When Au2SrSi2 in I4/mmm (r2SCAN-relaxed structure) is calculated with r2SCAN + Boltzmann transport with a constant relaxation time (remark: this method missed its lab check on Hall coefficients for a constant mean free path), the weak-field ordinary Hall coefficient at 295 K with the magnetic field along the a axis is 0.337 ×10⁻¹⁰ m³/C, the initial slope dρ_H/dB of the ordinary Hall resistivity at 295 K for B ∥ c (negative if electron-like) is -0.606 ×10⁻¹⁰ m³/C and the ordinary Hall coefficient R0 in the weak-field limit at 295 K, averaged over directions (negative for electron-like carriers) is 0.023 ×10⁻¹⁰ m³/C.
We ran PBEsol + Boltzmann transport with a constant mean free path on ScPtSi in Pnma (r2SCAN structure, axes b < a < c) (remark: the same calculation in r2SCAN missed its lab check; so anisotropic that a polycrystal's value can lie far from the mean) and found that its weak-field ordinary Hall coefficient at 295 K with the magnetic field along the a axis is 3.80 ×10⁻¹⁰ m³/C, its ordinary Hall coefficient for B ∥ b and ωcτ ≪ 1 at 295 K (RH < 0 for electrons) is 1.67 ×10⁻¹⁰ m³/C, its initial slope dρ_H/dB of the ordinary Hall resistivity at 295 K for B ∥ c (negative if electron-like) is 2.61 ×10⁻¹⁰ m³/C and its ordinary Hall coefficient R0 in the weak-field limit at 295 K, averaged over directions (negative for electron-like carriers) is 2.69 ×10⁻¹⁰ m³/C.
We ran r2SCAN with spin–orbit coupling + Boltzmann transport with a constant relaxation time on Rh3Ca4H12 in Im-3m (r2SCAN-relaxed structure) (remark: the same calculation in r2SCAN missed its lab check on Hall coefficients for a constant mean free path; the mean Hall coefficient's sign depends on the scattering that is assumed) and found that its ordinary RH (295 K, B → 0) is 0.393 ×10⁻¹⁰ m³/C.
When orthorhombic Pt3Si (geometry optimized at the r²SCAN level, axis convention c < a < b) is calculated with r2SCAN with spin–orbit coupling + Boltzmann transport with a constant relaxation time (remark: the same calculation in r2SCAN missed its lab check on Hall coefficients for a constant mean free path; a component's sign depends on the scattering that is assumed), the weak-field ordinary Hall coefficient at 295 K with the magnetic field along the a axis is 13.9 ×10⁻¹⁰ m³/C, the ordinary Hall coefficient for B ∥ b and ωcτ ≪ 1 at 295 K (RH < 0 for electrons) is 6.61 ×10⁻¹⁰ m³/C, the initial slope dρ_H/dB of the ordinary Hall resistivity at 295 K for B ∥ c (negative if electron-like) is 11.0 ×10⁻¹⁰ m³/C and the ordinary Hall coefficient R0 in the weak-field limit at 295 K, averaged over directions (negative for electron-like carriers) is 10.5 ×10⁻¹⁰ m³/C.
We ran r2SCAN + Boltzmann transport with a constant mean free path on MgLaSi2 in I4_1/amd (r2SCAN-relaxed structure) (remark: this method missed its lab check; the bands' parts of the mean Hall coefficient nearly cancel, so unequal scattering could change even its sign; so anisotropic that a polycrystal's value can lie far from the mean) and found that its weak-field ordinary Hall coefficient at 295 K with the magnetic field along the a axis is -2.37 ×10⁻¹⁰ m³/C, its initial slope dρ_H/dB of the ordinary Hall resistivity at 295 K for B ∥ c (negative if electron-like) is -3.09 ×10⁻¹⁰ m³/C and its ordinary Hall coefficient R0 in the weak-field limit at 295 K, averaged over directions (negative for electron-like carriers) is -2.61 ×10⁻¹⁰ m³/C.
We ran r2SCAN with spin–orbit coupling + Boltzmann transport with a constant relaxation time on L12 SnPt3 (r2SCAN-relaxed structure) (remark: the same calculation in r2SCAN missed its lab check on Hall coefficients for a constant mean free path; the lattice has imaginary phonons at 295 K in one or more functionals; the mean Hall coefficient's sign depends on the scattering that is assumed) and found that its ordinary RH (295 K, B → 0) is 3.96 ×10⁻¹⁰ m³/C.
When Mg2TiIr5B2 in P4/mbm (r2SCAN structure) is calculated with r2SCAN + Boltzmann transport with a constant mean free path (remark: this method missed its lab check; the mean Hall coefficient's sign depends on the scattering that is assumed; so anisotropic that a polycrystal's value can lie far from the mean), the weak-field ordinary Hall coefficient at 295 K with the magnetic field along the a axis is 5.88 ×10⁻¹⁰ m³/C, the initial slope dρ_H/dB of the ordinary Hall resistivity at 295 K for B ∥ c (negative if electron-like) is -5.99 ×10⁻¹⁰ m³/C and the ordinary Hall coefficient R0 in the weak-field limit at 295 K, averaged over directions (negative for electron-like carriers) is 1.93 ×10⁻¹⁰ m³/C.
When epsilon-InNi in P6/mmm (r2SCAN-relaxed structure) is calculated with r2SCAN + Boltzmann transport with a constant mean free path (remark: this method missed its lab check; so anisotropic that a polycrystal's value can lie far from the mean), the weak-field ordinary Hall coefficient at 295 K with the magnetic field along the a axis is 1.28 ×10⁻¹⁰ m³/C, the initial slope dρ_H/dB of the ordinary Hall resistivity at 295 K for B ∥ c (negative if electron-like) is -15.0 ×10⁻¹⁰ m³/C and the ordinary Hall coefficient R0 in the weak-field limit at 295 K, averaged over directions (negative for electron-like carriers) is -4.17 ×10⁻¹⁰ m³/C.
We ran HSE06 + Boltzmann transport with a constant mean free path on Rh3Y in P6_3/mmc (r2SCAN-relaxed structure) (remark: the same calculation in r2SCAN missed its lab check) and found that its weak-field ordinary Hall coefficient at 295 K with the magnetic field along the a axis is -1.59 ×10⁻¹⁰ m³/C, its initial slope dρ_H/dB of the ordinary Hall resistivity at 295 K for B ∥ c (negative if electron-like) is 2.89 ×10⁻¹⁰ m³/C and its ordinary Hall coefficient R0 in the weak-field limit at 295 K, averaged over directions (negative for electron-like carriers) is -0.097 ×10⁻¹⁰ m³/C.
We ran HSE06 + Boltzmann transport with a constant relaxation time on TaNiP2 in Pnma (r2SCAN structure, axes b < a < c) (remark: the same calculation in r2SCAN missed its lab check on Hall coefficients for a constant mean free path) and found that its weak-field ordinary Hall coefficient at 295 K with the magnetic field along the a axis is 9.33 ×10⁻¹⁰ m³/C, its ordinary Hall coefficient for B ∥ b and ωcτ ≪ 1 at 295 K (RH < 0 for electrons) is 2.88 ×10⁻¹⁰ m³/C, its initial slope dρ_H/dB of the ordinary Hall resistivity at 295 K for B ∥ c (negative if electron-like) is 0.169 ×10⁻¹⁰ m³/C and its ordinary Hall coefficient R0 in the weak-field limit at 295 K, averaged over directions (negative for electron-like carriers) is 4.13 ×10⁻¹⁰ m³/C.
When Zr5Ni4Al in P4/m (r2SCAN structure) is calculated with PBEsol + Boltzmann transport with a constant mean free path (remark: the same calculation in r2SCAN missed its lab check), the weak-field ordinary Hall coefficient at 295 K with the magnetic field along the a axis is 4.45 ×10⁻¹⁰ m³/C, the initial slope dρ_H/dB of the ordinary Hall resistivity at 295 K for B ∥ c (negative if electron-like) is 1.92 ×10⁻¹⁰ m³/C and the ordinary Hall coefficient R0 in the weak-field limit at 295 K, averaged over directions (negative for electron-like carriers) is 3.60 ×10⁻¹⁰ m³/C.
When SrCd2Ge2 in I4/mmm (r2SCAN structure) is calculated with LAK + Boltzmann transport with a constant relaxation time (remark: the same calculation in r2SCAN missed its lab check on Hall coefficients for a constant mean free path; the mean Hall coefficient's sign depends on the scattering that is assumed), the weak-field ordinary Hall coefficient at 295 K with the magnetic field along the a axis is 8.61 ×10⁻¹⁰ m³/C, the initial slope dρ_H/dB of the ordinary Hall resistivity at 295 K for B ∥ c (negative if electron-like) is 4.80 ×10⁻¹⁰ m³/C and the ordinary Hall coefficient R0 in the weak-field limit at 295 K, averaged over directions (negative for electron-like carriers) is 7.34 ×10⁻¹⁰ m³/C.
When yuanjiangite (SnAu) is calculated with r2SCAN + Boltzmann transport with electron-phonon scattering (remark: this method missed its lab check on Hall coefficients for a constant mean free path), the weak-field ordinary Hall coefficient at 295 K with the magnetic field along the a axis is -1.55 ×10⁻¹⁰ m³/C, the initial slope dρ_H/dB of the ordinary Hall resistivity at 295 K for B ∥ c (negative if electron-like) is -1.77 ×10⁻¹⁰ m³/C, the ordinary Hall coefficient R0 in the weak-field limit at 295 K, averaged over directions (negative for electron-like carriers) is -1.62 ×10⁻¹⁰ m³/C and the lattice-scattering-limited Hall mobility at 295 K based on averages over directions is 14 cm²/(V s).
We ran r2SCAN + Boltzmann transport with a constant relaxation time on Sn5Rh6B2 in P-62m (r2SCAN-relaxed structure) (remark: this method missed its lab check on Hall coefficients for a constant mean free path) and found that its weak-field ordinary Hall coefficient at 295 K with the magnetic field along the a axis is 2.17 ×10⁻¹⁰ m³/C, its initial slope dρ_H/dB of the ordinary Hall resistivity at 295 K for B ∥ c (negative if electron-like) is -3.00 ×10⁻¹⁰ m³/C and its ordinary Hall coefficient R0 in the weak-field limit at 295 K, averaged over directions (negative for electron-like carriers) is 0.443 ×10⁻¹⁰ m³/C.
When MgPd2 in Pnma (r2SCAN structure, axes b < a < c) is calculated with r2SCAN with spin–orbit coupling + Boltzmann transport with a constant mean free path (remark: the same calculation in r2SCAN missed its lab check; so anisotropic that a polycrystal's value can lie far from the mean), the weak-field ordinary Hall coefficient at 295 K with the magnetic field along the a axis is -5.87 ×10⁻¹⁰ m³/C, the ordinary Hall coefficient for B ∥ b and ωcτ ≪ 1 at 295 K (RH < 0 for electrons) is -2.12 ×10⁻¹⁰ m³/C, the initial slope dρ_H/dB of the ordinary Hall resistivity at 295 K for B ∥ c (negative if electron-like) is -2.12 ×10⁻¹⁰ m³/C and the ordinary Hall coefficient R0 in the weak-field limit at 295 K, averaged over directions (negative for electron-like carriers) is -3.37 ×10⁻¹⁰ m³/C.
We ran r2SCAN with spin–orbit coupling + Boltzmann transport with a constant mean free path on hexagonal barium titanium selenide (r2SCAN-relaxed structure) (remark: the same calculation in r2SCAN missed its lab check; without dispersion, so weakly bound layers or chains may lie too far apart; so anisotropic that a polycrystal's value can lie far from the mean) and found that its weak-field ordinary Hall coefficient at 295 K with the magnetic field along the a axis is -62.9 ×10⁻¹⁰ m³/C, its initial slope dρ_H/dB of the ordinary Hall resistivity at 295 K for B ∥ c (negative if electron-like) is 201 ×10⁻¹⁰ m³/C and its ordinary Hall coefficient R0 in the weak-field limit at 295 K, averaged over directions (negative for electron-like carriers) is 24.9 ×10⁻¹⁰ m³/C.
When PtCaGe2 in Immm (r2SCAN-relaxed structure, a < b < c) is calculated with LAK + Boltzmann transport with a constant mean free path (remark: the same calculation in r2SCAN missed its lab check; a component's sign depends on the scattering that is assumed; so anisotropic that a polycrystal's value can lie far from the mean), the weak-field ordinary Hall coefficient at 295 K with the magnetic field along the a axis is -3.30 ×10⁻¹⁰ m³/C, the ordinary Hall coefficient for B ∥ b and ωcτ ≪ 1 at 295 K (RH < 0 for electrons) is 1.59 ×10⁻¹⁰ m³/C, the initial slope dρ_H/dB of the ordinary Hall resistivity at 295 K for B ∥ c (negative if electron-like) is -0.277 ×10⁻¹⁰ m³/C and the ordinary Hall coefficient R0 in the weak-field limit at 295 K, averaged over directions (negative for electron-like carriers) is -0.661 ×10⁻¹⁰ m³/C.
We ran HSE06 + Boltzmann transport with a constant relaxation time on Cu2SrGe2 in I4/mmm (r2SCAN-relaxed structure) (remark: the same calculation in r2SCAN missed its lab check on Hall coefficients for a constant mean free path) and found that its weak-field ordinary Hall coefficient at 295 K with the magnetic field along the a axis is 1.18 ×10⁻¹⁰ m³/C, its initial slope dρ_H/dB of the ordinary Hall resistivity at 295 K for B ∥ c (negative if electron-like) is -0.179 ×10⁻¹⁰ m³/C and its ordinary Hall coefficient R0 in the weak-field limit at 295 K, averaged over directions (negative for electron-like carriers) is 0.725 ×10⁻¹⁰ m³/C.
We ran PBEsol + Boltzmann transport with a constant mean free path on TlLu3C in Pm-3m (r2SCAN-relaxed structure) (remark: the same calculation in r2SCAN missed its lab check; its Fermi surface is small, so slight doping could change this greatly) and found that its ordinary RH (295 K, B → 0) is -157 ×10⁻¹⁰ m³/C.
When L12 SnPd3 in Pm-3m (r2SCAN-relaxed structure) is calculated with PBEsol + Boltzmann transport with a constant relaxation time (remark: the same calculation in r2SCAN missed its lab check on Hall coefficients for a constant mean free path), the ordinary RH (295 K, B → 0) is 51.2 ×10⁻¹⁰ m³/C.
We ran PBEsol + Boltzmann transport with a constant relaxation time on AgBi6S9 in C2/m (r2SCAN structure, axes b < a < c) (remark: the same calculation in r2SCAN missed its lab check on Hall coefficients for a constant mean free path; without dispersion, so weakly bound layers or chains may lie too far apart; a component's sign depends on the scattering that is assumed; so anisotropic that a polycrystal's value can lie far from the mean; numerically unsure, as it hardly conducts in one direction) and found that its ordinary Hall coefficient R0 in the weak-field limit at 295 K, averaged over directions (negative for electron-like carriers) is -39.7 ×10⁻¹⁰ m³/C.
We ran PBEsol + Boltzmann transport with electron-phonon scattering on MgAgAs-type PbAuY (remark: the same calculation in r2SCAN missed its lab check on Hall coefficients for a constant mean free path; its Fermi surface is small, so slight doping could change this greatly; it has a gap, or nearly one, in some functional, so may be no metal; may not be converged; the functionals disagree on the Hall coefficient's sign) and found that its ordinary RH (295 K, B → 0) is -336 ×10⁻¹⁰ m³/C and its Hall mobility limited by electron-phonon scattering at T = 295 K is 200 cm²/(V s).
We ran r2SCAN + Boltzmann transport with a constant relaxation time on Ru5Mg2B4 in Pbam (geometry optimized at the r²SCAN level, axis convention c < a < b) (remark: this method missed its lab check on Hall coefficients for a constant mean free path; a component's sign depends on the scattering that is assumed; so anisotropic that a polycrystal's value can lie far from the mean) and found that its weak-field ordinary Hall coefficient at 295 K with the magnetic field along the a axis is 4.16 ×10⁻¹⁰ m³/C, its ordinary Hall coefficient for B ∥ b and ωcτ ≪ 1 at 295 K (RH < 0 for electrons) is 5.01 ×10⁻¹⁰ m³/C, its initial slope dρ_H/dB of the ordinary Hall resistivity at 295 K for B ∥ c (negative if electron-like) is 2.33 ×10⁻¹⁰ m³/C and its ordinary Hall coefficient R0 in the weak-field limit at 295 K, averaged over directions (negative for electron-like carriers) is 3.83 ×10⁻¹⁰ m³/C.
When Sn3NiBa in I4mm (r2SCAN-relaxed structure) is calculated with HSE06 + Boltzmann transport with a constant relaxation time (remark: the same calculation in r2SCAN missed its lab check on Hall coefficients for a constant mean free path), the weak-field ordinary Hall coefficient at 295 K with the magnetic field along the a axis is 3.52 ×10⁻¹⁰ m³/C, the initial slope dρ_H/dB of the ordinary Hall resistivity at 295 K for B ∥ c (negative if electron-like) is 4.34 ×10⁻¹⁰ m³/C and the ordinary Hall coefficient R0 in the weak-field limit at 295 K, averaged over directions (negative for electron-like carriers) is 3.79 ×10⁻¹⁰ m³/C.
When orthorhombic tantalum nickel selenide (r2SCAN-relaxed structure, a < b < c) is calculated with LAK + Boltzmann transport with a constant mean free path (remark: the same calculation in r2SCAN missed its lab check; without dispersion, so weakly bound layers or chains may lie too far apart; the mean Hall coefficient's sign depends on the scattering that is assumed; so anisotropic that a polycrystal's value can lie far from the mean), the weak-field ordinary Hall coefficient at 295 K with the magnetic field along the a axis is -25.0 ×10⁻¹⁰ m³/C, the ordinary Hall coefficient for B ∥ b and ωcτ ≪ 1 at 295 K (RH < 0 for electrons) is 96.7 ×10⁻¹⁰ m³/C, the initial slope dρ_H/dB of the ordinary Hall resistivity at 295 K for B ∥ c (negative if electron-like) is -143 ×10⁻¹⁰ m³/C and the ordinary Hall coefficient R0 in the weak-field limit at 295 K, averaged over directions (negative for electron-like carriers) is -23.9 ×10⁻¹⁰ m³/C.
We ran r2SCAN with spin–orbit coupling + Boltzmann transport with a constant mean free path on Ag3O in P-31m (r2SCAN structure) (remark: the same calculation in r2SCAN missed its lab check; it has a gap, or nearly one, in some functional, so may be no metal; a component's sign depends on the scattering that is assumed) and found that its weak-field ordinary Hall coefficient at 295 K with the magnetic field along the a axis is -16.5 ×10⁻¹⁰ m³/C, its initial slope dρ_H/dB of the ordinary Hall resistivity at 295 K for B ∥ c (negative if electron-like) is 30.0 ×10⁻¹⁰ m³/C and its ordinary Hall coefficient R0 in the weak-field limit at 295 K, averaged over directions (negative for electron-like carriers) is -1.01 ×10⁻¹⁰ m³/C.
When Pb6Rh3Ba in Cmcm (geometry optimized at the r²SCAN level, axis convention c < a < b) is calculated with PBEsol + Boltzmann transport with a constant mean free path (remark: the same calculation in r2SCAN missed its lab check; the mean Hall coefficient's sign depends on the scattering that is assumed; so anisotropic that a polycrystal's value can lie far from the mean), the weak-field ordinary Hall coefficient at 295 K with the magnetic field along the a axis is -1.64 ×10⁻¹⁰ m³/C, the ordinary Hall coefficient for B ∥ b and ωcτ ≪ 1 at 295 K (RH < 0 for electrons) is 2.05 ×10⁻¹⁰ m³/C, the initial slope dρ_H/dB of the ordinary Hall resistivity at 295 K for B ∥ c (negative if electron-like) is -3.37 ×10⁻¹⁰ m³/C and the ordinary Hall coefficient R0 in the weak-field limit at 295 K, averaged over directions (negative for electron-like carriers) is -0.988 ×10⁻¹⁰ m³/C.
When LuCu4Al8 in I4/mmm (r2SCAN structure) is calculated with r2SCAN + Boltzmann transport with a constant relaxation time (remark: this method missed its lab check on Hall coefficients for a constant mean free path; a component's sign depends on the scattering that is assumed), the weak-field ordinary Hall coefficient at 295 K with the magnetic field along the a axis is 4.64 ×10⁻¹⁰ m³/C, the initial slope dρ_H/dB of the ordinary Hall resistivity at 295 K for B ∥ c (negative if electron-like) is 2.60 ×10⁻¹⁰ m³/C and the ordinary Hall coefficient R0 in the weak-field limit at 295 K, averaged over directions (negative for electron-like carriers) is 3.96 ×10⁻¹⁰ m³/C.
We ran r2SCAN + Boltzmann transport with a constant mean free path on LaOsSi3 in I4mm (r2SCAN structure) (remark: this method missed its lab check) and found that its weak-field ordinary Hall coefficient at 295 K with the magnetic field along the a axis is 1.30 ×10⁻¹⁰ m³/C, its initial slope dρ_H/dB of the ordinary Hall resistivity at 295 K for B ∥ c (negative if electron-like) is 1.50 ×10⁻¹⁰ m³/C and its ordinary Hall coefficient R0 in the weak-field limit at 295 K, averaged over directions (negative for electron-like carriers) is 1.37 ×10⁻¹⁰ m³/C.
When Ni2Ta3Si in Fd-3m (r2SCAN-relaxed structure) is calculated with LAK + Boltzmann transport with a constant mean free path (remark: the same calculation in r2SCAN missed its lab check; the mean Hall coefficient's sign depends on the scattering that is assumed), the ordinary RH (295 K, B → 0) is -7.66 ×10⁻¹⁰ m³/C.
We ran r2SCAN with spin–orbit coupling + Boltzmann transport with a constant relaxation time on hexagonal Laves phase Os2Lu (r2SCAN-relaxed structure) (remark: the same calculation in r2SCAN missed its lab check on Hall coefficients for a constant mean free path; a component's sign depends on the scattering that is assumed; so anisotropic that a polycrystal's value can lie far from the mean) and found that its weak-field ordinary Hall coefficient at 295 K with the magnetic field along the a axis is 0.025 ×10⁻¹⁰ m³/C, its initial slope dρ_H/dB of the ordinary Hall resistivity at 295 K for B ∥ c (negative if electron-like) is -2.37 ×10⁻¹⁰ m³/C and its ordinary Hall coefficient R0 in the weak-field limit at 295 K, averaged over directions (negative for electron-like carriers) is -0.772 ×10⁻¹⁰ m³/C.
When LuIrGe in Pnma (r2SCAN structure, axes b < a < c) is calculated with LAK + Boltzmann transport with a constant relaxation time (remark: the same calculation in r2SCAN missed its lab check on Hall coefficients for a constant mean free path; the mean Hall coefficient's sign depends on the scattering that is assumed), the weak-field ordinary Hall coefficient at 295 K with the magnetic field along the a axis is 11.1 ×10⁻¹⁰ m³/C, the ordinary Hall coefficient for B ∥ b and ωcτ ≪ 1 at 295 K (RH < 0 for electrons) is 5.34 ×10⁻¹⁰ m³/C, the initial slope dρ_H/dB of the ordinary Hall resistivity at 295 K for B ∥ c (negative if electron-like) is -4.25 ×10⁻¹⁰ m³/C and the ordinary Hall coefficient R0 in the weak-field limit at 295 K, averaged over directions (negative for electron-like carriers) is 4.07 ×10⁻¹⁰ m³/C.